According to rev-vdW-DF2, the reaction Rh(CH2CHCHCH2)(Cp)* → Rh(CH2CHCCH2)(Cp)* + H* on Rh(111) precovered with 12.7 H per nm² (simulation cell of 1.57 nm² in the surface plane) (remark: this method missed its lab check on clean surfaces' barriers; the barrier may be too high, as the path starts above the reactants' lowest state; it binds differently on the clean surface) has a ΔΔE_TS (covered − clean, each vs. gas phase) of 1.87 eV.